According to DFT (r2SCAN), Ti2Mn3Al (P4/mmm) has a closest Ti–Mn contact distance of 2.64 angstrom and a closest Mn–Al contact distance of 2.67 angstrom.
At the DFT (r2SCAN) level, Sr$_{2}$Ag$_{3}$Al (Cm, no. 8) shows a closest Ag–Al contact distance of 2.71 angstrom and a closest Sr–Ag contact distance of 3.24 angstrom.
At the DFT (r2SCAN) level, YHfTiIr$_{2}$ (I-4m2, no. 119) shows a shortest Ir–Ir distance of 2.54 angstrom, a closest Hf–Ir contact distance of 2.61 angstrom, a closest Ti–Ir contact distance of 2.61 angstrom and a closest Y–Ir contact distance of 3.32 angstrom.
At the DFT (r2SCAN) level, Ba$_{3}$MgZn$_{3}$ (Cmcm, no. 63) shows a closest Mg–Zn contact distance of 2.81 angstrom, a shortest Zn–Zn distance of 2.83 angstrom and a closest Ba–Zn contact distance of 3.39 angstrom.
At the r2SCAN+rVV10 level, SnVTe4 (C2/m) shows a closest V–Te contact distance of 2.73 angstrom and a closest Sn–Te contact distance of 2.94 angstrom.
According to DFT (r2SCAN), Au5AlSn2 (C2/m) has a closest Au–Al contact distance of 2.59 angstrom and a closest Au–Sn contact distance of 2.95 angstrom.
According to DFT (r2SCAN), La3ZnO6 (Cmc21) has a closest Zn–O contact distance of 1.90 angstrom and a closest La–O contact distance of 2.36 angstrom.
According to r2SCAN+U, BiNiCrO5 (P-1) has a closest Cr–O contact distance of 1.66 angstrom, a closest Ni–O contact distance of 2.03 angstrom and a closest Bi–O contact distance of 2.12 angstrom.